rev-vdW-DF2 predicts that P substituting for Se (site 5 of 5) in Ta2Pt2Se5Te3 (P3m1) (1 in 20) has a density of states within about 0.4 eV of the Fermi energy of 0.416 states/eV per atom.

r2SCAN meta-GGA gives Zr5V2C2N5 (P1) a density of states within about 0.4 eV of the Fermi energy of 0.367 states/eV per atom.